DFT results

Zn₂AcSr (Fm3̄m) by DFT-r2SCAN -> average volume per atom 29.4 Å³/atom
Zr₅HfN₅ (C2/m), single copper impurity atom by DFT-r2SCAN -> Cu solution energy E_sol 2.07 eV, enthalpy of solution of Cu at saturation 2.47 eV, ΔV_rel(Cu) 12.5 Å^3, heat of solution at saturation minus that from the element 0.41 eV
InMg₂CuS₄ (Pmn2₁) by DFT-r2SCAN -> average volume per atom 21.9 Å³/atom
Mn₂Bi₃O₆Cl (P2/c) by r2SCAN+U+rVV10 -> net magnetization 0.00 Bohr magnetons per atom
Gd4Te7 (P2) by DFT-r2SCAN -> D_calc 7.45 g cm⁻³, energy above the convex hull of competing phases 20 meV/atom, cohesive energy (E_coh) 4.40 eV atom⁻¹
Sc7In3N2 (I4/mmm) by DFT-r2SCAN -> average volume per atom 19.4 Å³/atom
Al₄Cu₂LaSi (Pmm2) by r2SCAN+rVV10 -> shear modulus G 61 GPa, Young's modulus (Y) 152 GPa
CuTb₂KS₄ (Cmcm) by DFT-HSE06 (remark: 4f levels left out) -> computed minimum direct band gap 2.00 eV
Cr₇Mn₁₆CdO₃₂ (P1) by DFT-HSE06 -> computed band gap 2.33 eV
rock salt titanium mononitride, (100) facet by DFT-r2SCAN -> r²SCAN adsorption energy of H 0.25 eV
InGeTe3 (P-31m) by HSE06+D3 (remark: relaxed again to a c axis 8% shorter than its try's) -> bulk modulus K at the HSE06 level 34 GPa, shear modulus calculated with the HSE06 hybrid functional 20 GPa, Young's modulus calculated with HSE06 50 GPa
CdAg₂SiSe₂S₂ (C2) by DFT-HSE06 -> heat of formation -0.52 eV atom⁻¹
SnAg₂Te₃ (Cc) by r2SCAN+rVV10 -> average volume per atom 32.9 Å³/atom
diamond cubic elemental silicon (Fd3̄m) by the study of doping limits (r2SCAN, against HSE06's band edges) -> n-type doping limit below the conduction band minimum -1.27 eV, p-type dopability limit above the valence band edge -1.36 eV, min(n-type doping limit below CBM, p-type doping limit above VBM) -1.36 eV
Sn₈RhGe₁₅O₄₈ (P1) by DFT-r2SCAN -> average volume per atom 13.2 Å³/atom
SnGeO₄ (Cmmm) by DFT-r2SCAN -> equilibrium crystal shape (ECS) elongation 1.165, degree of flatness of the equilibrium particle shape 1.03, largest {hkl} Wulff area fraction 19 %, average surface energy γ_avg of the Wulff particle 1.42 J m-2, E_form (5 nm NP) -1.675 eV atom⁻¹, sphericity of the Wulff shape 0.96
WNb₃ (Fm3̄m) by DFT-r2SCAN -> D_calc 11.07 g cm⁻³, energy above the convex hull of competing phases 9 meV/atom, cohesive energy (E_coh) 6.84 eV atom⁻¹, electronic density of states at the Fermi level N(E_F) 1.06 per eV per atom
Pt₃Zr₇ (P6₃mc), (112̄0) facet by DFT-r2SCAN -> surface energy 1.74 J m-2
AlKSe₂ (I4/mcm), (110) facet by DFT-r2SCAN -> surface energy 0.20 J m-2
Zn₂Th₂Te (R3̄m) by DFT-r2SCAN -> D_calc 9.21 g cm⁻³, energy above the convex hull of competing phases -60 meV/atom, cohesive energy (E_coh) 4.17 eV atom⁻¹, electronic density of states at the Fermi level N(E_F) 0.42 per eV per atom
Al₁₆Nb₈C₂₀F (R3̄m), no spin by DFT-r2SCAN -> heat of formation -0.30 eV atom⁻¹
Ce₅Si₃ (I4/mcm) by DFT-r2SCAN -> average volume per atom 25.0 Å³/atom
Sn₄Cu₈Ca₃ (P6₃mc) by DFT-r2SCAN -> K_0 79 GPa
HfSr₄O₆ (R3̄c), selenium at an interstitial site by r2SCAN, against HSE06's band edges -> depth of the donor charge transition level from the CBM 3.66 eV, acceptor ionization energy ΔE_A from the valence band edge 3.73 eV, depth of the deepest CTL from the closest band edge 1.71 eV